DFT results

r²SCAN+rVV10 predicts that AgBiOCl2 (space group P21/m) has a net spin moment of 0.00 μB per atom.

r²SCAN+rVV10 predicts that Ta9W4Os3S2 (space group P4mm) has a net spin moment of 0.00 μB per atom.

r²SCANh predicts that KNO (space group Cmce) has a calculated minimum vertical gap between the valence and conduction bands of 3.97 eV, a volumetric mass density of 2.05 g/cm³ and an energy above the convex hull of competing phases of 56 meV atom⁻¹.

r²SCAN+rVV10 gives Fe4O3(PO4)2 (space group P-1) a net spin moment of 0.00 μB per atom.

DFT (PBEsol) predicts that TiFeH4 (space group P4/mmm) has a largest local moment of 0.97 μ_B, a saturation magnetization of 0.00 T, a magnitude of the spin polarisation P at the Fermi energy of 0.0 % and a FM stabilisation energy against the most favourable competing order of -31 meV per magnetic atom.

HSE06 hybrid DFT predicts that CsLuOF2 (space group P63/mmc) (without spin polarization) has an average volume per atom of 20.1 Å³/atom.

In experiments on CrSb2 (Pnnm), the density is 7.24 g/cm³ (loellingite). DFT (PBE) gives marcasite-type chromium diantimonide a volumetric mass density of 7.10 g/cm³, an energy of cohesion of 3.12 eV per atom and an electronic density of states at the Fermi level N(EF) of 0.10 per eV per atom.

DFT (PBE) gives Cs3ScBr4Cl2 (space group C2/c) an average volume per atom of 46.9 Å³/atom.

In experiments on IrSbSe (P213), the density is 11.04 g/cm³ (pyrite type, 298 K, ordered, X-ray density). r²SCAN+rVV10 predicts that ullmannite-type IrSbSe (space group P213) has a volumetric mass density of 10.92 g/cm³, an energy above the convex hull of competing phases of -128 meV atom⁻¹ and an energy of cohesion of 4.92 eV per atom.

the learned potential PET-OMATPES gives CaNiSi (space group Pnma) an energy of the lowest competing structure found in a search relative to this crystal of -70 meV atom⁻¹.

r2SCAN meta-GGA predicts that 2H-tungsten sulfoselenide has an average volume per atom of 20.3 Å³/atom.

DFT (PBE) gives BiOF (space group P3121) an enthalpy of formation of -1.66 eV per atom.

PET-OMat predicts that KTlFe2O4 (space group R-3) (temperature: 800) has an average coefficient of linear thermal expansion between 300 K and 800 K from MD simulations using a universal machine-learning potential of 32.3 10⁻⁶/K.

DFT (PBE) gives Li2VCl4 (space group Imma) an enthalpy of formation of -1.58 eV per atom.

r2SCAN meta-GGA gives the (001) surface of Re2Al (space group I4/mmm) a specific surface energy of 2.96 J/m2.

As measured, SnSe (Pnma) has a cohesive energy of 619 kJ/mol, or 3.21 eV per atom (heats of formation). As measured, SnSe (orthorhombic, Pnma) has a density of 6.18 g/cm³. DFT (PBE) gives tin selenide (space group Cmcm) a volumetric mass density of 5.91 g/cm³, an energy above the convex hull of competing phases of 12 meV atom⁻¹ and an energy of cohesion of 3.32 eV per atom.